DFT results

Q: What does r2SCAN give for AgP3O9 (space group C2221)?
A: The net magnetization is 0.00 Bohr magnetons per atom.

Task: estimate the r²SCAN+rVV10 result for K4Y3NpSe8 (space group R-3m).
Answer: net magnetization 0.00 Bohr magnetons per atom

Task: estimate the r²SCAN+U result for KPuSn2Cl8 (space group P-1).
Answer: net magnetization 0.42 Bohr magnetons per atom

Task: estimate the r2SCAN result for Ti5Mn4Pd (space group P4/mmm).
Answer: net magnetization 0.00 Bohr magnetons per atom

Q: What does r2SCAN give for NbVCo2Ge2 (space group Pm)?
A: The net magnetization is 0.00 Bohr magnetons per atom.

Q: What does r²SCAN+U give for KCuPO4·H2O (space group P2_1/c)?
A: The net magnetization is 0.00 Bohr magnetons per atom.

Task: estimate the r²SCAN+U result for Ni2FeO4 (space group Fd-3m).
Answer: net magnetization 0.29 Bohr magnetons per atom

Q: What does r²SCAN+U give for Na2Cr(AsO4)(CO3) (space group P21/m)?
A: The net magnetization is 0.00 Bohr magnetons per atom.

Task: estimate the r²SCAN+rVV10 result for ZnRuCl6 (space group C2/m).
Answer: net magnetization 0.00 Bohr magnetons per atom

Q: What does r2SCAN give for ZrV6Sn4 (space group R-3m)?
A: The net magnetization is 0.03 Bohr magnetons per atom.

Q: What does r2SCAN give for CeRuGeSi (space group P21/m)?
A: The net magnetization is 0.00 Bohr magnetons per atom.

Q: What does r2SCAN give for RbLiHg2F8 (space group P-1)?
A: The net magnetization is 0.00 Bohr magnetons per atom.

Q: What does r2SCAN give for Y5Ni2Pt (space group I4/mcm)?
A: The net magnetization is 0.13 Bohr magnetons per atom.

Task: estimate the r2SCAN result for YZr3Al8 (space group R3m).
Answer: net magnetization 0.04 Bohr magnetons per atom

Task: estimate the r²SCAN+rVV10 result for Tl4YNp3S8 (space group R-3m).
Answer: net magnetization 0.00 Bohr magnetons per atom

Q: What does r²SCAN+rVV10 give for KCeSiSe4 (space group P2_1)?
A: The net magnetization is 0.14 Bohr magnetons per atom.

Task: estimate the r2SCAN result for Ca9Sn3N2 (space group P-3m1).
Answer: net magnetization 0.07 Bohr magnetons per atom

Q: What does r2SCAN give for GdNiBi (space group F-43m)?
A: The net magnetization is 0.00 Bohr magnetons per atom.

Q: What does r2SCAN give for Gd2MgO2Se2 (space group P4_2/nmc)?
A: The net magnetization is 0.00 Bohr magnetons per atom.

Q: What does r2SCAN give for Ti3Mn2Co (space group P4/mmm)?
A: The net magnetization is 0.10 Bohr magnetons per atom.

Task: estimate the r2SCAN result for NbCo4Cu (space group F-43m).
Answer: net magnetization 0.94 Bohr magnetons per atom

Task: estimate the r²SCAN+rVV10 result for CrAsS3 (space group Pnma).
Answer: net magnetization 0.00 Bohr magnetons per atom

Q: What does r²SCAN+U give for Ca9Y3Co4O24 (space group P1)?
A: The net magnetization is 0.23 Bohr magnetons per atom.

Task: estimate the r²SCAN+U result for BaSr7Cu2Co6O24 (space group Amm2).
Answer: net magnetization 0.42 Bohr magnetons per atom

Q: What does r²SCAN+rVV10 give for Fr2LiGdCl6 (space group Fm-3m)?
A: The net magnetization is 0.70 Bohr magnetons per atom.

Task: estimate the r2SCAN result for Ti6Ga2C (space group Fm-3m).
Answer: net magnetization 0.33 Bohr magnetons per atom

Q: What does r²SCAN+U+rVV10 give for Na3Mn2Cl8 (space group C2/m)?
A: The net magnetization is 0.69 Bohr magnetons per atom.

Task: estimate the r²SCAN+rVV10 result for La7AgBr12 (space group R-3).
Answer: net magnetization 0.00 Bohr magnetons per atom

Task: estimate the r2SCAN result for LuMnGe2 (space group Cmmm).
Answer: net magnetization 0.00 Bohr magnetons per atom

Task: estimate the r2SCAN result for V5Ru6Ir (space group Immm).
Answer: net magnetization 0.00 Bohr magnetons per atom

Q: What does r2SCAN give for La2In (space group Pnma)?
A: The net magnetization is 0.29 Bohr magnetons per atom.

Q: What does r2SCAN give for Li2CuScO4 (space group I-4m2)?
A: The net magnetization is 0.00 Bohr magnetons per atom.